DFT results

amorphous In-Ga-Zn oxide (In:Ga:Zn = 5:1:6), O atom (bonded to 2 In and 2 Zn; 2.78 Å from the defect) at interstitial H (charge +1; as a hydroxyl; nearest metals Zn at 2.4 Å, Zn at 2.5 Å, In at 2.5 Å, Zn at 2.5 Å and Ga at 2.6 Å); r2SCAN meta-GGA (remark: not checked against measurements; a learned potential made the glass; without the cell's charged background, about 0.2 eV higher per unit of positive charge; with the core hole its sign may differ); initial-state O 1s binding-energy shift (relative to its element's mean in the defect-free film): 0.33 eV; initial-state O 1s binding-energy shift (relative to the same atom without the defect): 0.08 eV
polar orthorhombic (Pca21) HfO2 with N on 6.25% of the anion sites and compensating vacancies on 3.12% of the O sites, stress-free, Hf32O58N4 cell, lowest unconstrained path found for polarization reversal in 32 formula units; GGA-PBEsol (remark: not checked against measurements); switching barrier: 29.1 meV per formula unit
monoclinic (P21/c) HfO2 with Gd on 12.5% of the cation sites and compensating vacancies on 3.12% of the O sites, clamped to the polar phase's (001) plane at -2% biaxial strain, in its own lowest orientation, one quasi-random Hf28Gd4O62 cell; HSE06 on r2SCAN+rVV10 geometries (remark: not checked against measurements; 4f levels left out); calculated band gap (counting any defect levels): 5.38 eV
amorphous InGaZnO4 (cooled at 3 K/ps), Ga atom (with a share of the trapped electrons; neighbours O at 1.90, 1.94 and 1.97 Å; nearest metal In at 2.71 Å; 1.58 Å from the defect) at an O vacancy holding one H (charge -1; as H on metal; the missing O was bonded to 1 In and 2 Ga; nearest metals Ga at 1.6 Å, In at 1.6 Å, Ga at 2.2 Å, In at 3.1 Å and Ga at 3.6 Å); LAK ΔSCF on r2SCAN geometries (remark: not checked against measurements; a learned potential made the glass; metals trap two of the electrons, and in HSE06 such forms are almost never as stable as charge +1; without the cell's charged background, about 0.2 eV higher per unit of positive charge); core-level Ga 2p binding-energy shift (relative to its element's mean in the defect-free film): -0.47 eV
bare C54-TiSi2(001), surface Si atom (bonded to 2 Si and 4 Ti, and to C of the adsorbate; 0.1 Å above the adsorbate-free surface's top heavy atom) beside intact adsorbed EtCOOH, coverage 0.64 per nm²; PBEsol ΔSCF on r2SCAN+rVV10 geometries (remark: its lab check passed, but had no case like this; the thin slab distorts; the surface is metastable, as it has a lower form; a bond of the surface opens); core-level Si 2p3/2 binding energy (from the Fermi level, calibrated to one measured line): 99.48 eV; core-level Si 2p3/2 binding-energy shift (relative to the substrate's own line): 0.32 eV
otherwise H-covered (000-1) surface of 4H-SiC, reaction SiH3* → SiH2* + H* (decomposition of an adsorbed fragment; the group's H moves to a surface C atom that is two bonds from its site) at two neighbouring top atoms (C-SiH3 and bare C), lateral cell area of 0.98 nm²; ωB97M-V//r2SCAN+rVV10 (remark: r2SCAN+rVV10 missed its lab check on barriers); activation barrier: 0.82 eV; reverse barrier: 1.31 eV
OH/NH-terminated β-Si<sub>3</sub>N<sub>4</sub>(0001) (6.0 OH/nm², 6.0 NH/nm²), etch step (*N)2(*NH)SiF + HF(g) + HF(g) → (*N)(*NH)SiF2 + *NH + HF(g) (HF breaking the Si-N back bond (to *N), with a second HF as the proton's relay), 1.50 nm² slab model; HSE06-D3(BJ)//r2SCAN+rVV10 (remark: r2SCAN+rVV10 missed its lab check on barriers; the surface is metastable, as it has a lower form); activation barrier (from the adsorbed state): 1.16 eV; transition-state energy (relative to the separated reactants): 0.32 eV; reverse barrier (from the adsorbed products): 0.47 eV
O<sub>3</sub> on Ru(0001) in the presence of preadsorbed acac (2.5 ligands/nm²), 1.59 nm² cell, acac: acetylacetonate; rev-vdW-DF2 (remark: this method missed its lab check on clean surfaces; includes a transfer of charge that depends on the cell, and is probably overstated; an adsorbed state may be short-lived; only a state on top of the layer, and a chemisorbed one may have been missed; it may split as it lands); adsorption energy (negative if bound): -1.18 eV
the gas-phase reaction Al(CH3CH(CH2)CH3)2(CH3) → Al(CH3CH(CH2)CH3)(CH3) + CH3CH(CH2)CH3; PBE0-D3(BJ) (remark: not checked against measurements); reaction enthalpy at 298 K: 310.8 kJ/mol; reaction entropy at 298 K and 1 bar: 195 J/(mol K)
isolated neutral Cd–Os diatomic system, putative electronic ground state; scalar-relativistic r2SCAN; energy of the next electron configuration found above the lowest (0.4 Å apart): 0.33 eV; energy of the next electron configuration found above the lowest (0.45 Å apart): 0.19 eV; energy of the next electron configuration found above the lowest (0.7 Å apart): 0.26 eV; energy of the next electron configuration found above the lowest (0.8 Å apart): 0.12 eV; energy of the next electron configuration found above the lowest (0.9 Å apart): 0.44 eV; energy of the next electron configuration found above the lowest (1 Å apart): 0.06 eV
(101) surface of α-cristobalite SiO<sub>2</sub> with a single-silanol density of 4.9 nm⁻², etch step (*O)3ZrF + HF(g) → (*O)2ZrF2···*OH (HF adding across the Zr-O back bond; Zr in place of the reacting Si atom), 1.63 nm² slab model; HSE06-D3(BJ)//r2SCAN+rVV10 with a ωB97M-V cluster correction (remark: r2SCAN+rVV10 missed its lab check on barriers; a lower path may exist); transition-state energy (relative to the separated reactants): -0.38 eV; reverse barrier: 0.48 eV
non-crystalline In–Ga–Zn oxide with [In]:[Ga]:[Zn] = 1:3:2, O atom (bonded to 2 Ga and 1 Zn; 3.38 Å from the defect) at interstitial H (charge -1; as a hydroxyl; nearest metals Ga at 2.5 Å, Zn at 2.5 Å, Ga at 2.6 Å, In at 3.0 Å and Zn at 3.4 Å); HSE06 on r2SCAN geometries (remark: such values missed their lab check; a learned potential made the glass; metals trap two of the electrons, and in HSE06 such forms are almost never as stable as charge +1); quadrupole coupling C_Q of ¹⁷O: -6.67 MHz
CaPd2P2 in I4/mmm, r2SCAN structure; HSE06 + Boltzmann transport with a constant mean free path (remark: not checked against measurements); transverse orbital magnetoresistance Δρ/ρ (averaged over three axes, with field times mean free path at 100 T nm): 0.26 %; transverse orbital magnetoresistance Δρ/ρ (averaged over three axes, with field times mean free path at 1000 T nm): 13 %; longitudinal orbital magnetoresistance Δρ/ρ (averaged over three axes, with field times mean free path at 100 T nm): 0.21 %; longitudinal orbital magnetoresistance Δρ/ρ (averaged over three axes, with field times mean free path at 1000 T nm): 12 %
Ge in P6<sub>3</sub>/mmc, no. 194, substitutional Zr on the Ge site at the I3 (T2) (0001) stacking fault, charge state 0, relative to its bulk site; PBEsol on rescaled r2SCAN geometries (VASP) (remark: not checked against measurements; a lower structure may be missing); site energy (1.2 Å from the fault's middle, in hexagonal stacking): 0.612 eV; site energy (2.1 Å from the fault's middle, in cubic stacking): 0.004 eV; site energy (4.5 Å from the fault's middle, in cubic stacking): -0.002 eV
amorphous In-Zn oxide (In:Zn = 1:1), Zn atom (neighbours O at 1.89, 1.97, 2.07 and 2.10 Å; H at 1.76 Å; nearest metal In at 3.00 Å; 1.76 Å from the defect) at interstitial H (charge 0; as H on metal; nearest metals Zn at 1.8 Å, Zn at 1.8 Å, In at 2.9 Å, In at 3.0 Å and Zn at 3.2 Å); LAK on r2SCAN geometries (remark: a learned potential made the glass; the structure isn't a minimum in HSE06; the isotropic part lacks core polarization; this form is never the stable one in HSE06); isotropic ⁶⁷Zn hyperfine coupling: -29.3 MHz; principal ⁶⁷Zn hyperfine value (smallest in size): -8.7 MHz; principal ⁶⁷Zn hyperfine value (middle in size): -38.0 MHz; principal ⁶⁷Zn hyperfine value (largest in size): -41.3 MHz
wurtzite AlN, hydrogen interstitial (H<sub>i</sub>), charge 0, spin 1/2, about C3v symmetry, nucleus: Al with 4 N at 1.89 to 1.90 Å, 2.45 Å from the atom with the most spin, mean of 3 alike; HSE06 hybrid DFT (remark: this charge is never the stable one; the isotropic part lacks core polarization); principal ²⁷Al hyperfine value (smallest in size): 3.42 MHz; principal ²⁷Al hyperfine value (middle in size): 3.51 MHz; principal ²⁷Al hyperfine value (largest in size): 6.54 MHz
reaction HNCO(g) → CO(g) + NH(g), parent molecule: isocyanic acid; ωB97M-V//ωB97X-D3(BJ) (remark: not checked against measurements); bond dissociation energy at 0 K: 3.75 eV
hydroxylated (-111) face of monoclinic-phase HfO<sub>2</sub> bearing 2.3 terminal and 2.3 bridging OH groups per square nanometer, surface Hf atom (bonded to 7 O; 2.2 Å below the surface's top heavy atom; one of 3 alike); PBEsol ΔSCF on r2SCAN+rVV10 geometries (remark: its lab check passed, but had no case like this; less sure for a transition metal in a compound); core-level Hf 4f7/2 binding-energy shift (relative to the substrate's own line): 0.25 eV
a-SiO<sub>2</sub>/β-Ga<sub>2</sub>O<sub>3</sub>(010), Ga atom (bonded to 5 O at 1.89 to 2.04 Å; 2.2 Å into the β-Ga2O3 from the interface) in a stack; r2SCAN ΔSCF on HSE06 geometries (remark: atoms' shifts narrowly missed their lab check; one small model of the interface); core-level Ga 2p binding-energy shift (relative to the mean line inside the β-Ga2O3): 0.46 eV
Si(100)-(2×1):H with one H per dimer atom, reaction Si-H* + Ru(C6H6)(chd) → Si-Ru(chd)(C6H6·H)* (Ru(C6H6)(chd) = (benzene)(1,3-cyclohexadiene)ruthenium), in-plane cell area 1.18 nm², pressure of the gas 10 Pa; transition-state theory on rev-vdW-DF2//r2SCAN+rVV10 (remark: this method missed its lab check on sticking probabilities; a higher saddle may lie on the way; a lower path may exist; an unconfirmed saddle; the product can fall back, so it assumes a further step that takes 1 s); log10 of the net rate per site in s⁻¹, ignoring competing reactions (150 °C): -10.2; log10 of the net rate per site in s⁻¹, ignoring competing reactions (250 °C): -11.2; log10 of the net rate per site in s⁻¹, ignoring competing reactions (350 °C): -11.8; log10 of the net rate per site in s⁻¹, ignoring competing reactions (450 °C): -12.2
abstraction reaction ZrCl<sub>4</sub> + SiH<sub>3</sub> → ZrCl<sub>3</sub> + SiH<sub>3</sub>Cl in the gas phase; transition-state theory with Eckart tunneling on ωB97M-V//ωB97X-D3(BJ) (remark: not checked against measurements); log10 of the reaction probability per collision (100 °C, high-pressure limit): -5.4; log10 of the reaction probability per collision (200 °C, high-pressure limit): -4.9; log10 of the reaction probability per collision (300 °C, high-pressure limit): -4.6; log10 of the reaction probability per collision (400 °C, high-pressure limit): -4.4
amorphous In-Ga-Zn oxide (In:Ga:Zn = 1:1:2), O atom (bonded to 2 In and 2 Zn at 1.86 to 2.17 Å), defect-free, quenched sample 4; r2SCAN meta-GGA (remark: such values missed their lab check; a learned potential made the glass); quadrupole coupling C_Q of ¹⁷O: 1.84 MHz; field-gradient asymmetry η: 0.51
polar orthorhombic (Pca21) Hf0.5Zr0.5O2 with Al on 12.5% of the cation sites and compensating vacancies on 3.12% of the O sites, (111) film at 0% biaxial strain, one quasi-random Hf14Zr14Al4O62 cell; HSE06 on r2SCAN+rVV10 geometries (remark: not checked against measurements; the polar phase is strongly distorted; a more distorted form of the stress-free polar phase is lower); calculated band gap (counting any defect levels): 4.94 eV
the gas-phase dissociative electron attachment e⁻ + H2NO → HNO⁻ + H; CCSD(T)//ωB97X-D3(BJ) (remark: not checked against measurements); thermochemical threshold energy at 0 K: 2.31 eV
MgO in Fm-3m, As on O's site; HSE06 hybrid DFT (remark: the host's gap may be too narrow; not checked against measurements); transition level above valence band (+3/+1): 1.86 eV; transition level below conduction band (+3/+1): 4.67 eV; transition level above valence band (+1/0): 2.44 eV; transition level below conduction band (+1/0): 4.10 eV; transition level above valence band (0/-1): 3.33 eV; transition level below conduction band (0/-1): 3.21 eV
aqueous conversion of [Ru(C2H7NO)2(H2O)2]³⁺ (octahedral, doublet, ligand bound by 2 alcohol OH and 2 amine N, protonated at coordinated alcohol O ×2) to [Ru(C2H6NO)(C2H8NO)(H2O)3]³⁺ (octahedral, doublet, ligand bound by 1 alcohol O, 1 alcohol OH and 1 amine N, protonated at amine N and coordinated alcohol O), balanced by liquid water; ligand, in any protonation state: ethanolamine; r2SCAN-D4/SMD//B3LYP-D4 with no outer waters (remark: not checked against measurements); standard Gibbs energy change at 25 °C: 4.2 kJ/mol
gas-phase dissociative electron attachment e⁻ + PGMEA → CH3OCH2C(CH3)OC(O)CH3⁻ (as loosely held pieces) + H, parent molecule: 1-methoxy-2-propyl acetate; ωB97M-V//ωB97X-D3(BJ) (remark: not checked against measurements); thermochemical threshold energy at 0 K: 2.86 eV
adsorption structure of SiH<sub>4</sub> on bare, non-hydroxylated β-Mo<sub>2</sub>N(001), molecular adsorbate, areal density 0.69 nm⁻²; RPBE (remark: the same calculation in r2SCAN+rVV10 missed its lab check; the surface is metastable, as it has a lower form; at best metastable, as a reacted form is lower in r2SCAN+rVV10); adsorption energy (negative if bound): -0.24 eV
germanium dangling bond with two Si back-bonds and one Ge back-bond near the SiO<sub>2</sub>/Si<sub>0.75</sub>Ge<sub>0.25</sub>(001) interface, Si<sub>0.75</sub>Ge<sub>0.25</sub> relaxed, located in Si<sub>0.75</sub>Ge<sub>0.25</sub>, interface 1 at a distance of 0.9 Å; HSE06 hybrid DFT (remark: one site in one model; one charge is only metastable; this method failed its lab check on Si and SiC); transition level above valence band of Si0.75Ge0.25 (+1/0): -0.27 eV
Au in Fm-3m, no. 225, fluorine interstitial (F<sub>i</sub>); RPBE + defect scattering theory; residual resistivity in the dilute limit: 3.89 μΩ cm per at.%
substitutional Ir on the Al site at the Σ3 (112)[1-10] symmetric tilt grain boundary of CsCl-type IrAl, substituting on the most compressed Al site, one antisite atom per 0.88 nm²; r2SCAN meta-GGA (remark: not checked against measurements); segregation energy from a substitutional site in bulk IrAl (negative if bound): -0.35 eV
gaseous NHBr, name: bromohydridonitrogen; ωB97X-D3(BJ); zero-point energy: 0.331 eV